Computed values

monoclinic Ca4S3OCl4 (space group C2, No. 5) by rev-vdW-DF2 (remark: doubtful: the cell and its end members may not have kept one structure) -> enthalpy of mixing ΔH_mix from the C2/m end members CaOCl and CaSCl -2.513 meV/atom
monoclinic Ca2SOCl2 (space group C2, No. 5) by SevenNet-0 (machine-learned potential) (remark: doubtful: it includes the strain energy of another functional's geometry) -> enthalpy of mixing ΔH_mix from the C2/m end members CaOCl and CaSCl -24.96 meV/atom